otherwise H-covered 4H-SiC(0001) with bilayer steps, reaction CH3* + H* → CH4(g) (recombinative desorption) at two neighbouring atoms of a step's edge (C-CH3 and C-H), 2.62 nm² cell by HSE06-D3(BJ)//r²SCAN+rVV10 (remark: r2SCAN+rVV10 missed its lab check on barriers; a higher saddle may lie on the way; a spin crossing wasn't calculated; the saddle covers only part of the step) -> Ea 3.78 eV
Ge(100)-(2×1) slab fully H-capped at the dimers, one H per dimer atom, etch step (*Ge)2(*GeH)GeH + H2O(g) → (*Ge)(*GeH)GeH(OH) + *GeH (H2O breaking the Ge-Ge back bond), surface unit cell of 1.28 nm² by HSE06-D3(BJ)//r²SCAN+rVV10 (remark: not checked against measurements) -> E_ads of the reactant prior to reaction (more negative = stronger binding) -0.24 eV, reaction energy ΔEr from the isolated reactants to the product 0.84 eV
Si–N bond cleavage by HF together with H3O⁺ in the silicon nitride cluster model Si(NH2)F2-N(SiH3)2 in aqueous solution, 3 extra explicit H2O, [preassociated etchant] = 1 M, associative mechanism by ωB97M-V/C-PCM//B3LYP-D4 (remark: this method missed its lab check) -> ΔGRC relative to isolated reactants (T = 25 °C) 14.1 kJ/mol, ΔG at 25 °C from the separated reactants to the first transition state (Si–F bond formation with hydrogen transfer) 15.0 kJ/mol, relative free energy ΔG of the adduct IM1 at 25 °C (separated reactants taken as zero) -33.4 kJ/mol, ΔG of TS2 vs. separated reactants (Si–O formation, 25 °C) -18.4 kJ/mol, relative Gibbs energy of the adduct INT2 (25 °C, separated reactants as zero) -29.1 kJ/mol, Gibbs free energy of TS3 (H transfer) relative to the separated reactants at 25 °C -8.8 kJ/mol
atomic O adsorbed on fluorinated anatase TiO2(101), with 5.2 terminal F and 5.2 bridging F per nm², areal density of adsorbates: 0.86 nm⁻² by RPBE-D3//r²SCAN+rVV10 (remark: not checked against measurements) -> binding energy to the surface (negative if bound) -1.46 eV, adsorption energy relative to ½ O2 1.43 eV
Si(111), with one OH on each top Si atom, etch step (*Si)3Si(OH) + HCl(g) → (*Si)3SiCl + H2O(g) (HCl replacing OH), 1.15 nm² cell by r²SCAN+rVV10 (remark: the saddle covers only a later part of the step) -> zero-point correction to the activation barrier (from the start of the path) 0.06 eV, zero-point energy difference, transition state minus isolated reactants 0.14 eV
gas-phase reaction Ge(OiPr)2 → Ge(OiPr) + OiPr by ωB97M(2)//PBE0-D3(BJ) (remark: not checked against measurements) -> reaction enthalpy for bond cleavage at 298 K 400.5 kJ/mol
the gas-phase reaction Si(OMe)3(SMe) → Si(OMe)3 + SMe by ωB97M-V//PBE0-D3(BJ) (remark: not checked against measurements) -> reaction enthalpy for bond cleavage at 298 K 396.3 kJ/mol, ΔGr at 298 K and 1 bar 345 kJ/mol, ΔGr at 500 K and 1 bar 309 kJ/mol, ΔGr at 700 K and 1 bar 273 kJ/mol
clean TiSi2(001) with the C54 structure, tricarbonyl(trimethylenemethane)ruthenium adsorbed, 1.57 nm² surface unit cell by transition-state theory on optB88-vdW//r²SCAN+rVV10 (remark: not checked against measurements; the slab has a lower form) -> Arrhenius activation energy for molecular desorption (250 °C) 2.65 eV, log10 of the first-order rate constant for molecular desorption in s⁻¹ at 150 °C -10.8, log10 of the first-order rate constant for molecular desorption in s⁻¹ at 250 °C -4.7, log10 of the first-order rate constant for molecular desorption in s⁻¹ at 350 °C -0.6, log10 of the first-order rate constant for molecular desorption in s⁻¹ at 450 °C 2.3